Simulation summary

formula	system	method	remark	Zn 2p3/2 XPS binding energy referred to the vacuum level of the surface before adsorption and calibrated to a single measured peak [eV]
clean amorphous InGaZnO4	surface Zn atom (bonded to 3 O, and to O of the adsorbate; 1.6 Å below the adsorbate-free surface's top heavy atom) beside intact adsorbed H2O, surface coverage 0.86 nm⁻²	PBEsol ΔSCF on r2SCAN+rVV10 geometries	its lab check passed, but had no case like this; one small patch, and a learned potential made the glass; its calibration, in a metal, may not carry over; at best metastable, as a reacted form is lower	1027.45